{"compound": "clean Cu(111)", "system": "HfCl4 adsorbed on a full inhibitor layer of trichloro(propyl)silane (bound by Si(nPr)Cl3 → SiC3H7Cl2* + Cl*; 2.0 per nm²), 1.48 nm² periodic slab model", "method": "rev-vdW-DF2//r2SCAN+rVV10", "remark": "not checked against measurements; the adsorbed precursor has a lower state, perhaps behind a barrier", "molecular E_ads, negative for exothermic adsorption [eV]": -0.40}
{"compound": "clean Ru(0001)", "system": "reaction Ru(dmbd)(CO)3 → Ru(dmbd)(CO)2* + CO* (Ru(dmbd)(CO)3 = tricarbonyl(2,3-dimethylbutadiene)ruthenium) at a full inhibitor layer of trimethoxy(propyl)silane (bound by Si(nPr)(OMe)3 → SiC6H15O3* + ½ H2; 1.9 per nm²), less one molecule per cell,, 1.57 nm² periodic slab model", "method": "optB88-vdW//r2SCAN+rVV10", "remark": "not checked against measurements", "energy of the adsorbed products relative to the separated reactants [eV]": -3.51}
{"compound": "uncovered (111) face of CoSi2 with a terminal silicon–cobalt–silicon trilayer", "system": "Cl atom (bonded to Zr; one of 2 alike) of intact adsorbed ZrCl4, surface coverage 0.91 nm⁻²", "method": "RPBE ΔSCF on r2SCAN+rVV10 geometries", "remark": "not checked against measurements; at best metastable, as a reacted form is lower", "Cl 2p3/2 binding energy shift relative to Cl bonded to Zr in gas-phase ZrCl4 (work function of the adsorbate-free surface added) [eV]": -2.70}
{"compound": "amorphous AlF3", "system": "ligand transfer F* + SiCl4 → Cl* + SiFCl3, which hands Cl to a top Al atom (originally bonded to 5 F), in-plane supercell area: 1.39 nm2", "method": "ωB97M-V//r2SCAN+rVV10", "remark": "r2SCAN+rVV10 missed its lab check on barriers; a higher saddle may lie on the way; one site of one small amorphous model; the barrier may be largely the molecule's release from another site", "forward activation barrier starting from the adsorbed reactant [eV]": 1.10, "transition-state energy relative to the separated reactants [eV]": 0.38, "barrier for the reverse step, starting from the adsorbed products [eV]": 1.05, "Ea,overall (largest rise from any state to a later one, incl. desorption) [eV]": 1.10}
{"compound": "BH/Ir(211) adsorption system", "method": "r2SCAN+rVV10//rev-vdW-DF2", "remark": "the same calculation in rev-vdW-DF2 missed its lab check", "formation energy w.r.t. BH3(g) + H2(g) [eV]": -2.78}
{"compound": "Cu at the coincidence interface of Ru(0001) with bcc Ta(110)", "system": "one solute atom per 0.76 nm², matched at 6:5 surface cells, rotated by 19.5°, Ta strained by 0.2% and -1.8%", "method": "r²SCAN", "remark": "not checked against measurements; an idealized interface, with no sites tried inside the Ta; the conductor would break within itself first", "free-surface segregation energy E_seg (substitutional site in bulk Ru → Ta fracture surface, negative if bound) [eV]": -0.98}
{"compound": "clean Rh(111)", "system": "surface Rh atom (bonded to 9 Rh, and to C and W of the adsorbate; 0.2 Å above the adsorbate-free surface's top heavy atom; one of 2 alike) beside reacted W(CO)6 (split into C4O4W (on Rh) and 2 × CO (on Rh)), surface coverage 1.01 nm⁻²", "method": "r2SCAN on r2SCAN+rVV10 geometries", "remark": "other products may be lower", "Q_Bader of Rh (ground state) [e]": 0.03, "final-state Bader charge of Rh, including the core-hole charge [e]": -0.08, "peak-to-peak variation of the initial-state rhodium 3d5/2 shift among like atoms [eV]": 0.05}
{"compound": "amorphous In-Ga-Zn oxide (In:Ga:Zn = 1:1:4)", "system": "Zn atom (bonded to 5 O; 3.97 Å from the defect) at interstitial H (charge +1; as a hydroxyl; nearest metals Ga at 2.5 Å, Zn at 2.5 Å, Zn at 2.6 Å, Zn at 2.7 Å and In at 2.8 Å)", "method": "r²SCAN", "remark": "not checked against measurements; a learned potential made the glass; without the cell's charged background, about 0.2 eV higher per unit of positive charge; with the core hole its sign may differ", "initial-state chemical shift of the Zn 1s binding energy from its mean in the defect-free film [eV]": -0.09, "Zn 1s BE shift (initial state only, same atom, defective minus pristine) [eV]": 0.04}
{"compound": "CHNH(a) → CH(a) + NH(a) on the nickel (111) surface", "method": "harmonic transition-state theory on r2SCAN+rVV10//rev-vdW-DF2", "remark": "the same calculation in rev-vdW-DF2 missed its lab check on barriers", "log10 kf(200 °C) in s⁻¹": 4.0, "log10 kf(300 °C) in s⁻¹": 5.5, "log10 kf(400 °C) in s⁻¹": 6.7, "log10 of the reverse rate constant in s⁻¹ at 300 °C, per site at unit coverages": 2.2}
{"compound": "cubic Mo", "space_group": "Im-3m, no. 229", "system": "Au on Mo's site at the coherent twin boundary on (112)", "method": "RPBE on r2SCAN geometries", "remark": "not checked against measurements", "segregation energy at the site closest to the fault plane (negative = bound) [eV]": -0.446, "ΔE_seg (most favorable site near the fault, negative = segregation favored) [eV]": -0.503}
{"compound": "3C-SiC", "system": "Sb on the Si site (SbSi), q = +1, defect density 1×10²⁰ cm⁻³, without phonon-carrier scattering", "method": "r2SCAN + T-matrix and Boltzmann transport", "remark": "this method missed its lab check on dopants that give free carriers; may not be converged in the phonon mesh", "κL (300 K, defect mass perturbation only) [W/mK]": 208}
{"compound": "wurtzite AlN", "space_group": "P6_3mc, no. 186", "system": "migration of the Cr interstitial, path: the lowest for long-range travel within one plane, charge +3", "method": "HSE", "remark": "a rival form or path lies close; not checked against measurements", "migration volume (positive if pressure raises the barrier) [Å^3]": 4.0}
{"compound": "monoclinic HfO2(001) between TiN(111) electrodes", "system": "mean line of the regular O atoms 3 to 5.5 Å from the metal in the monoclinic HfO2(001) in a stack", "method": "LAK ΔSCF on r2SCAN geometries", "remark": "one small model of the interface; the oxide's binding energies are probably too high", "O 1s binding energy relative to the Fermi level, calibrated to one measured line [eV]": 531.45}
{"compound": "layered hexagonal Ga0.75Sc0.25N doped with 12.5 cat% Gd, held flat", "system": "fully relaxed Ga30Sc12Gd6N48 supercell, one special quasi-random structure", "method": "r2SCAN+rVV10", "effective coordination number of nitrogen": 3.9, "mean N bond length [Å]": 2.048}
{"compound": "gas-phase ion-pair formation e⁻ + Htriaz → triaz⁺ + H⁻ + e⁻", "system": "parent molecule: 1,3-diisopropyltriazene, triaz: the neutral radical of the 1,3-diisopropyltriazenido ligand", "method": "ωB97M-V//ωB97X-D3(BJ)", "remark": "not checked against measurements", "thermochemical onset at 0 K [eV]": 9.74}
{"compound": "free pair of neutral sodium and tungsten atoms", "system": "lowest state identified, spin-unrestricted SCF", "method": "scalar-relativistic r2SCAN", "⟨S**2⟩ at r = 0.6 Å": 3.76, "⟨S**2⟩ at r = 0.7 Å": 0.81, "⟨S**2⟩ at r = 0.8 Å": 0.79, "⟨S**2⟩ at r = 0.9 Å": 0.76, "⟨S**2⟩ at r = 1 Å": 0.79, "⟨S**2⟩ at r = 1.1 Å": 3.81}
{"compound": "the aqueous cleavage of the Zn-O bond of Zn(OH)(H2O)2-OGa(OH)2(H2O) (a cluster model of an oxide of In, Ga, Zn or Sn, such as IGZO or ITO) by HF with H3O⁺", "system": "3 further explicit waters, etchant at 1 mol/L, its parts already together, a path on which the metal first binds the new group", "method": "ωB97M-V/C-PCM//B3LYP-D4", "remark": "this method missed its lab check; includes the metal's uptake of water; the metal may hold too few waters; forms with a further bridge, which can be much lower, were left out", "Gibbs free energy of the reactant complex relative to the separated reactants at 25 °C [kJ mol⁻¹]": -85.1, "ΔG‡(TS1) vs. separated reactants (Zn–F formation, 25 °C) [kJ mol⁻¹]": -56.0, "G(intermediate) − G(separated reactants) at 25 °C (bond intact, new non-aqua ligand on the metal) [kJ mol⁻¹]": -87.5, "relative free energy of TS2 at 25 °C (Zn-O cleavage, separated reactants taken as zero) [kJ mol⁻¹]": -75.7, "Gibbs free energy of the product complex relative to the separated reactants at 25 °C [kJ mol⁻¹]": -77.9}
{"compound": "a-InGaO (In:Ga = 1:5)", "system": "O atom (of a hydroxyl; neighbours Ga at 2.00 Å (which has 4 O), In at 2.05 Å (6 O); H at 0.979 Å; 0.98 Å from the defect) at interstitial H (charge -1; as a hydroxyl; nearest metals Ga at 2.5 Å, In at 2.6 Å, Ga at 2.7 Å, Ga at 3.0 Å and Ga at 3.1 Å)", "method": "r²SCAN", "remark": "not checked against measurements; a learned potential made the glass; metals trap two of the electrons, and in HSE06 such forms are almost never as stable as charge +1; without the cell's charged background, about 0.2 eV higher per unit of positive charge; with the core hole its sign may differ", "initial-state chemical shift of the O 1s binding energy from its mean in the defect-free film [eV]": -0.21, "O 1s BE shift (initial state only, same atom, defective minus pristine) [eV]": -0.81}
{"compound": "amorphous InGaZnO4 of low density (4.75 g/cm³)", "system": "O atom (bonded to 1 In and 2 Zn at 1.92 to 2.12 Å), defect-free, quenched sample 6", "method": "LAK on r2SCAN geometries", "remark": "such values missed their lab check; a learned potential made the glass", "¹⁷O C_Q [MHz]": 4.32}
{"compound": "free pair of neutral selenium and rhenium atoms", "system": "lowest state identified, spin-unrestricted SCF", "method": "scalar-relativistic Hartree-Fock", "remark": "unlike r2SCAN's", "net number of unpaired electrons at 0.35 Å": 3, "net number of unpaired electrons at 0.5 Å": 3, "net number of unpaired electrons at 0.8 Å": 3, "net number of unpaired electrons at 0.9 Å": 3, "net number of unpaired electrons at 1 Å": 3, "net number of unpaired electrons at 1.6 Å": 5}
{"compound": "gaseous MoHCl4⁻", "system": "triplet, anion of: tetrachlorohydridomolybdenum", "method": "ωB97X-D3(BJ)", "lowest Hirshfeld spin population on a single Cl atom": 0.05, "maximum Hirshfeld atomic spin population for Cl": 0.12}
{"compound": "the aqueous oxidation of the Si-Si bond of SiF3-SiH3 (a cluster model of silicon) by HO2⁻", "system": "3 further explicit waters, etchant at 1 mol/L, multistep oxidation", "method": "ωB97M-V/C-PCM//B3LYP-D4", "remark": "this method missed its lab check", "Gibbs free energy of the reactant complex relative to the separated reactants at 25 °C [kJ mol⁻¹]": 18.9, "G_rel of the 1st intermediate (adduct, T = 25 °C, referenced to separated reactants) [kJ mol⁻¹]": 13.4, "Gibbs free energy of the second intermediate (adduct) relative to the separated reactants at 25 °C [kJ mol⁻¹]": -70.5, "Gibbs energy ΔG at 25 °C of the third TS referenced to the separated reactants (Si–O bond formation accompanied by 3 hydrogen transfers) [kJ mol⁻¹]": -0.2, "ΔG(separated reactants → adduct IM3) at 25 °C [kJ mol⁻¹]": -42.9, "G(INT4, adduct) − G(separated reactants) at 25 °C [kJ mol⁻¹]": -62.6}
{"compound": "Zr_Al at the Σ5 (310)[001] STGB of CsCl-type NiAl", "system": "1 solute atom per 0.78 nm²", "method": "RPBE", "remark": "not checked against measurements", "Rice-Wang ΔW_sep per solute, no solute migration to a better surface site after cleavage (< 0 embrittling) [eV]": 0.26}
{"compound": "a-GaZnO (Ga:Zn = 1:5)", "system": "Zn atom (bonded to 4 O at 1.93 to 2.11 Å) (the higher in coupling of 2 such), sample 1, generated by quenching, no defect introduced", "method": "r2SCAN with semicore states", "remark": "such values missed their lab check; a learned potential made the glass", "C_Q(⁶⁷Zn) [MHz]": 30.8}
{"compound": "Hf-substituted perovskite SrTiO3 (4 Hf on Ti sites per 8 formula units)", "system": "unstressed Cc phase, one quasi-random configuration, a ≤ b ≤ c in the pseudocubic frame", "method": "DFT-LDA", "remark": "the same calculation in r2SCAN+rVV10 missed its lab check; the cell is polar, so this may be a frozen ferroelectric's response; its symmetry isn't settled; omits the quantum motion that keeps real SrTiO3 non-polar", "frequency of the a-polarised soft phonon [cm^-1]": 106, "soft-mode frequency along the b axis [cm^-1]": 20, "soft phonon frequency for polarization along c [cm^-1]": 20, "ratio of the soft-mode dielectric strength to the ionic permittivity along a": 0.16, "fractional soft-mode contribution to ε_ion along b": 0.10, "Δε_soft/ε_ion along c": 0.10}
{"compound": "the gas-phase ion-pair formation e⁻ + WF3 → WF2⁺ + F⁻ + e⁻", "method": "ωB97M-V//ωB97X-D3(BJ)", "remark": "not checked against measurements; a ground state's spin is unsure", "thermochemical onset at 0 K [eV]": 10.53}
{"compound": "A15 Nb3Pt", "space_group": "Pm-3n", "system": "r2SCAN structure", "method": "LAK", "remark": "the lattice has imaginary phonons at 295 K in one or more functionals", "product of bulk resistivity and electron mean free path, ρ₀λ, for constant mean free path [×10⁻¹⁶ Ω m²]": 13.4}
{"compound": "polar o-phase (Pca21) ZrO2 (110) film with 8 layers of metal ions and vacuum on both sides", "system": "polar axis along c, 1 NH3 adsorbed on each surface per 37 Å² cell", "method": "one-shot HSE06 on r2SCAN+rVV10 orbitals and geometries", "remark": "not checked against measurements", "surface energy γ (mean of both faces, relative to the crystal and free NH3 at 0 K) [J/m2]": 0.96, "formation energy relative to monoclinic P21/c bulk and gas-phase NH3 at 0 K [meV per cation]": 340.2, "parent-crystal ΔE vs. bulk monoclinic (P21/c) [meV per cation]": 62.4, "adsorption energy per NH3 relative to the bare film (negative if favorable) [eV]": -1.330}
{"compound": "gaseous AlMe2Et", "system": "name: ethyldimethylaluminium", "method": "ωB97X-D3(BJ)", "smallest aluminum–carbon internuclear separation (central atom to ligand) [Å]": 1.956, "longest center-to-ligand Al–C distance [Å]": 1.961, "narrowest C–Al–C angle [°]": 119, "max. bond angle C-Al-C [°]": 120}
{"compound": "BHBr adsorbed on W(110)", "method": "optB88-vdW//rev-vdW-DF2", "remark": "the same calculation in rev-vdW-DF2 missed its lab check", "E_form (ref. BH3(g), HBr(g), H2(g)) [eV]": -3.08}
{"compound": "the gas-phase reaction Si(nPr)Cl3 → Si(nPr)Cl2 + Cl", "method": "r2SCAN-D4//PBE0-D3(BJ)", "bond dissociation enthalpy at 298 K [kJ mol⁻¹]": 455.2}
{"compound": "the gas-phase dissociative ionization e⁻ + Ta(SiH3)F4 → Ta(SiH3)F3⁺ + F + 2 e⁻", "method": "B2GP-PLYP-D3(BJ)//ωB97X-D3(BJ)", "remark": "not checked against measurements", "thermochemical onset at 0 K [eV]": 13.20}